formula; case; theory; remark; result
Pt(CH2)(CH3)2Cp adsorbed on Pt(111); -; rev-vdW-DF2; "an adsorbate's ring lies on the surface, and has nearly left its metal; some starts fell apart, so it may be short-lived"; "total net Bader charge summed over the adsorbate atoms 0.22 e; adsorption-induced work function change at a coverage of one adsorbate per 1.29 nm² -1.22 eV; top harmonic vibrational frequency of the adsorbed species 3092 1/cm"
AlH2(Me-amd)(ads) on Co(0001); Me-amd: N,N'-dimethylacetamidinate; rev-vdW-DF2; -; "smallest bond length between Al of the adsorbate and Co of the surface 2.37 Å; smallest bond length between N of the adsorbate and Co of the surface 2.00 Å; smallest bond length between H of the adsorbate and Co of the surface 1.57 Å; d(Al–N) in the adsorbate 2.03 Å; longest C-N bond length in the adsorbate 1.48 Å; C–C bond distance in the adsorbate 1.50 Å"
NH3-mediated hydrolytic cleavage of the Si–Si bond of the silicon model cluster SiF3-SiH3 in water; explicit solvation by 3 further H2O, 1 mol dm⁻³ etchant, by an associative mechanism; B3LYP-D4/C-PCM; this method missed its lab check; ΔG at 25 °C from the lower to the upper of the two points defining the ωB97M-V barrier 90.2 kJ/mol
a-In-Ga-O (cation ratio In:Ga = 1:1); "O atom (neighbours Ga at 1.84 Å (which has 4 O), Ga at 1.84 Å (4 O), In at 2.16 Å (6 O); 3.86 Å from the defect) at an O vacancy (charge 0; the missing O was bonded to 1 In and 2 Ga; nearest metals Ga at 1.4 Å, In at 1.9 Å, Ga at 2.2 Å, In at 3.6 Å and Ga at 3.7 Å), broadening width 1 eV, energies corrected to reproduce the experimental peak in ZnO"; r2SCAN with half a core hole; "not checked against measurements; a learned potential made the glass"; "X-ray absorption cross-section σ at O K-edge peak 1 of 4 1.12 Mb; O K-edge XAS intensity at the top of peak 2 of 4 (as a cross section) 0.97 Mb; oxygen K-edge X-ray absorption cross section at peak 3 of 4 0.85 Mb; oxygen K-edge X-ray absorption cross section at peak 4 of 4 0.59 Mb"